Within r²SCAN+rVV10, Rb3TaS4 (Pnma, #62) (window: 120 400) is found to have a scattering efficiency of the strongest Raman line between 120 and 400 cm⁻¹ of 95.3 10⁻⁹ per cm and steradian, a scattering efficiency of all the Raman lines between 120 and 400 cm⁻¹, longitudinal ones aside of 465.8 10⁻⁹ per cm and steradian, a share of the strongest Raman line between 120 and 400 cm⁻¹ in the spectrum's area of 11 % and a highest vibration at Γ, without the longitudinal shift of 447 cm⁻¹. Within DFT-r2SCAN, La2MoO6 (I41/acd) (window: 120 400) is found to have a scattering efficiency of the strongest Raman line between 120 and 400 cm⁻¹ of 192.1 10⁻⁹ per cm and steradian, a scattering efficiency of all the Raman lines between 120 and 400 cm⁻¹, longitudinal ones aside of 713.0 10⁻⁹ per cm and steradian, a share of the strongest Raman line between 120 and 400 cm⁻¹ in the spectrum's area of 11 % and a highest vibration at Γ, without the longitudinal shift of 916 cm⁻¹.